We ran r2SCAN ΔSCF on r2SCAN+rVV10 geometries on a surface O atom (bonded to 2 Hf, and to O of the adsorbate; 0.3 Å below the adsorbate-free surface's top heavy atom) beside adsorbed atomic O on clean m-HfO2(001) (coverage = 0.95/nm2) (remark: its lab check passed, but had no case like this; the surface is metastable, as it has a lower form; less sure, as electrons probably drifted into a level that the hole pulls down) and found that its binding energy Eb of the oxygen 1s level with respect to the vacuum level of the surface without adsorbates (calibrated to one measured line) is 537.84 eV, its O 1s binding energy shift relative to the substrate peak is 1.79 eV and its final-state component of the O 1s CLS (referenced to the substrate line) is 0.26 eV.
We ran r2SCAN ΔSCF on r2SCAN+rVV10 geometries on a surface O atom (bonded to H and 2 Ga; 0.1 Å below the adsorbate-free surface's top heavy atom) beside reacted AsH3 (split into AsH2 (on Ga) and H (on O)) on bare (010) β-Ga2O3 (coverage = 0.73/nm2) (remark: its lab check passed, but had no case like this; the surface is metastable, as it has a lower form; other products may be lower) and found that its binding energy Eb of the oxygen 1s level with respect to the vacuum level of the surface without adsorbates (calibrated to one measured line) is 538.50 eV, its O 1s binding energy shift relative to the substrate peak is 2.16 eV, its initial-state contribution to the substrate-referenced oxygen 1s binding-energy shift is 1.34 eV and its final-state component of the O 1s CLS (referenced to the substrate line) is 0.82 eV.
We ran HSE06 ΔSCF on r2SCAN+rVV10 geometries on an O atom (in HO2; bonded to H and O; donating an H bond to O) of reacted O3 (split into OH (with H from the slab, on Si) and HO2 (with H from the slab, on Si)) on α-cristobalite SiO2(101), 4.9 Si-H nm⁻² (coverage = 0.61/nm2) (remark: its lab check passed, but had no case like this; other products may be lower; less sure, as electrons probably drifted into a level that the hole pulls down) and found that its binding energy Eb of the oxygen 1s level with respect to the vacuum level of the surface without adsorbates (calibrated to one measured line) is 539.40 eV and its O 1s binding energy shift relative to the substrate peak is 1.77 eV.
When an O atom (in C4H10O3P; bonded to P, and to 2 Mo of the surface) of reacted BuPO3H2 (split into C4H10O3P (on Mo) and H (on O)) on Mo(110)-(2×1) with 0.5 ML of O in threefold hollow sites (coverage = 0.55/nm2) is calculated with PBEsol ΔSCF on r2SCAN+rVV10 geometries (remark: its lab check passed, but had no case like this; other products may be lower), the O 1s core-level binding energy (CLBE, Fermi-level reference, aligned to one measured peak) is 531.88 eV.